DFT results

TiV2NbO8 (Pm), +3% uniaxial strain along [001], other dimensions held by DFT (LDA) (remark: doubtful: a control may not isolate what it is meant to, or may not be quite as described) -> magnetic moment per atom 0.21 μB/atom
Hg4Cr2As3I3 (Pm) by DFT-PBEsol -> magnetic moment per atom 0.66 μB/atom
α-bismuth iron oxide, +2% strain applied along the [0001] axis by DFT-PBEsol (remark: not the ground state) -> magnetic moment per atom 0.65 μB/atom; vs lab value: BiFeO3 (perovskite): saturation moment per atom = 0.01 μB (in a saturating field, 5 K, weak ferromagnetism of canted antiferromagnet, epitaxial film, SQUID magnetometry)
NiAs-type ferrous telluride, +1% strain applied along the [0001] axis by DFT (LDA) -> magnetic moment per atom 0.99 μB/atom
iron orthovanadate-II, same cell size and shape as FePO4 by DFT-PBE -> magnetic moment per atom 0.75 μB/atom
Fe2PtNi (Pmmm), biaxial ε∥ = +3%, (001) plane by DFT (LDA) -> magnetic moment per atom 1.59 μB/atom
NdS (Fm-3m), +1.2% uniaxial strain along [001] by DFT-HSE06 -> magnetic moment per atom 1.55 μB/atom
La2FeAlO6 (Fm-3m) by DFT-PBE (remark: not the ground state; doubtful) -> magnetic moment per atom 0.10 μB/atom
FeNi5 (P-3m1), pressurized to 6 GPa by WC -> magnetic moment per atom 0.95 μB/atom
caesium nickel chloride (P6_3/mmc), uniaxial strain ∥ [0001]: +2.4%, transverse dimensions constant by r²SCANh -> magnetic moment per atom 0.40 μB/atom
Ca2FeTl2O6 (Cmce) by PBE+U -> magnetic moment per atom 0.00 μB/atom
CaLaNiO4 (Cmcm) by PBE+U -> magnetic moment per atom 0.14 μB/atom
YV8Ni4 (I4/mmm) by DFT-PBE -> magnetic moment per atom 0.00 μB/atom
LuNi5 (P6/mmm), +2% uniaxial strain along [1-100] by DFT-PBEsol -> magnetic moment per atom 0.20 μB/atom
MoReS4 (P-6m2), pressurized to 2 GPa by DFT-PBE -> magnetic moment per atom 0.00 μB/atom
Pb2MnFeO6 (P4/mmm) by DFT-r2SCAN -> magnetic moment per atom 0.70 μB/atom